Computed values

Calculations on In5AlP3Sb3 (Cm, no. 8) with DFT-r2SCAN yield a theoretical widest DOS gap near the Fermi level EF of 0.308 eV and a theoretical gap between the highest occupied and lowest unoccupied levels of 0.308 eV.
Calculations on ScAg11O18 (P1, no. 1) with DFT-HSE06 yield a theoretical widest DOS gap near the Fermi level EF of 1.652 eV and a theoretical gap between the highest occupied and lowest unoccupied levels of 1.652 eV.
Calculations on AgNO3 (silver nitrate) (P21212, no. 18) with r²SCAN+SOC yield a theoretical widest DOS gap near the Fermi level EF of 2.474 eV and a theoretical gap between the highest occupied and lowest unoccupied levels of 2.474 eV.
With DFT-HSE06, we obtain for CsCuCdSe2 (C2/m, no. 12) a theoretical widest DOS gap near the Fermi level EF of 2.761 eV and a theoretical gap between the highest occupied and lowest unoccupied levels of 2.761 eV.
Calculations on MoO2Cl2 (Cc) with DFT-HSE06 yield a theoretical widest DOS gap near the Fermi level EF of 3.097 eV and a theoretical gap between the highest occupied and lowest unoccupied levels of 3.097 eV.
Calculations on the point defect Nb_V in VSe (vanadium monoselenide) (Cmcm, no. 63) (1/16 substitution) with HSE12 (remark: doubtful: a hybrid seldom loses a moment, so this one has probably kept a false state from its start) yield a theoretical widest DOS gap near the Fermi level EF of 2.306 eV, a theoretical gap between the highest occupied and lowest unoccupied levels of 2.306 eV, a M_tot per cell of 0.000 μ_B and a largest on-site spin moment of 2.605 μ_B.
With r²SCAN+D3(BJ)-ATM, we obtain for the point defect Sb_Te (site 1 of 2) in ordered LiInS0.5Te1.5 (C2, no. 5) (1/12 substitution) a theoretical widest DOS gap near the Fermi level EF of 0.927 eV and a theoretical gap between the highest occupied and lowest unoccupied levels of 0.709 eV.
With DFT-PBEsol, we obtain for the neutral point defect V_Cd (site 3 of 3) in Cd3Zn3S4Te2 (Cm, no. 8) (supercell of 36 atoms) a theoretical widest DOS gap near the Fermi level EF of 0.824 eV and a theoretical gap between the highest occupied and lowest unoccupied levels of 0.000 eV.